First-principles data

Formula  Functional  Remark  Thermochemical threshold at 0 K [eV]
gas-phase ion-pair formation e⁻ + B(NMe3) → B⁻ + NMe3⁺ + e⁻  B2GP-PLYP-D3(BJ)//ωB97X-D3(BJ)  not checked against measurements  8.39
gas-phase dissociative ionization e⁻ + InMe(OH2) → In(OH2) + CH3⁺ + 2 e⁻  ωB97M-V//ωB97X-D3(BJ)  not checked against measurements  12.07
O⁺ fragment ion production via e⁻ + SbO2F → SbOF + O⁺ + 2e⁻ in the gas phase  PBE0-D3(BJ)//ωB97X-D3(BJ)  not checked against measurements  15.82
gas-phase electron-impact dissociative ionization e + SiClBrI → SiClI⁺ + Br + 2e  CCSD(T)//ωB97X-D3(BJ)  not checked against measurements  11.23